Calculated properties

r2SCAN meta-GGA run on α-quartz GeO₂, P(Ge), charge +1, C2 symmetry, local vibrational mode: the 7th highest of 9, mostly of atoms other than the defect's P, in a phonon gap finished: highest single-atom kinetic energy fraction of the mode among 4 O neighbors at 1.54 Å from the defect P atom = 0.22, kinetic energy distribution (KED) fraction for the 2nd most contributing of 4 O atoms located 1.54 Å from the defect P = 0.21, fractional contribution to the mode's kinetic energy from the 3rd largest contributor of 4 oxygen atoms 1.54 Å from the defect's phosphorus = 0.21, fraction of the mode's kinetic energy on one O atom 1.54 Å from the defect P (4th largest among 4 such O atoms) = 0.17, fractional contribution of the defect's phosphorus atom to the kinetic energy of the mode = 0.07
r2SCAN meta-GGA run on ferroelectric orthorhombic HfO₂, Hᵢ-Sr(Hf) associate, charge -1, C1 symmetry, local vibrational mode: the 2nd highest of 3, a bend or wag of H across its bond to O (remark: the structure may be metastable in r2SCAN) finished: fractional contribution of the defect's hydrogen atom to the kinetic energy of the mode = 0.90, fractional contribution to the kinetic energy of the mode from one oxygen atom located 0.97 Å from the defect hydrogen = 0.07